{"compound": "yttrium indium nitride Y₃InN₄", "space_group": "#65", "method": "r²SCAN", "formation enthalpy [eV/atom]": -1.44}
{"compound": "cobalt aluminum silicide Co₂Al₂Si", "space_group": "#164", "method": "r²SCAN", "formation enthalpy [eV/atom]": -0.45}
{"compound": "Fe3Ge2Si", "space_group": "P6/mmm", "method": "r²SCAN", "formation enthalpy [eV/atom]": -0.01}
{"compound": "CoMnGaCrN₄", "space_group": "#7", "method": "r²SCAN", "formation enthalpy [eV/atom]": -0.37}
{"compound": "magnesium titanium boride MgTi₃B", "space_group": "#221", "method": "r²SCAN", "formation enthalpy [eV/atom]": -0.15}
{"compound": "thallium titanium oxide Tl₂Ti₂O₇", "space_group": "#227", "method": "HSE", "formation enthalpy [eV/atom]": -1.92}
{"compound": "manganese titanium germanide Mn₂TiGe", "space_group": "#225", "method": "r²SCAN", "formation enthalpy [eV/atom]": -0.28}
{"compound": "vanadium oxide V₁₃O₁₆", "space_group": "#5", "method": "r²SCAN", "formation enthalpy [eV/atom]": -2.44}
{"compound": "MgHfMn2", "space_group": "Pmc21", "method": "r²SCAN", "formation enthalpy [eV/atom]": -0.07}
{"compound": "silver scandium iridium oxide AgScIr₂O₆", "space_group": "#12", "method": "r²SCAN", "formation enthalpy [eV/atom]": -1.54}
{"compound": "hafnium tin oxide Hf₂SnO₆", "space_group": "#14", "method": "r2SCAN+rVV10", "formation enthalpy [eV/atom]": -3.19}
{"compound": "manganese aluminum germanide MnAl₃Ge", "space_group": "#2", "method": "r²SCAN", "formation enthalpy [eV/atom]": -0.04}
{"compound": "GeSbSe₄", "space_group": "#2", "method": "r2SCAN+rVV10", "formation enthalpy [eV/atom]": -0.25}
{"compound": "niobium molybdenum oxide NbMoO₂", "space_group": "#6", "method": "r²SCAN", "formation enthalpy [eV/atom]": -1.95}
{"compound": "Sr3Au2O4", "space_group": "Pnma", "method": "r²SCAN", "formation enthalpy [eV/atom]": -2.05}
{"compound": "ScZn₂Ga intermetallic", "space_group": "#8", "method": "r²SCAN", "formation enthalpy [eV/atom]": -0.42}